DFT results

Q: What does PET-OMat-S (machine-learned potential) give for TaCo2Ag in P4/mmm?
A: The average volume per atom is 13.7 Å^3/atom.

Q: What does revTPSS give for Pb3SnZr2O9 in Cmmm (at 12 GPa) (remark: doubtful)?
A: The hole conductivity effective mass (directional harmonic mean) is 0.566 mₑ.

Task: estimate the MACE-MPA-0 (machine-learned potential) result for Cd7Pb in P4/mmm.
Answer: ΔE_f 0.03 eV atom⁻¹

Task: estimate the DFT (PBEsol) result for PbCd6HgSe8 in Pm.
Answer: average volume per atom 29.5 Å^3/atom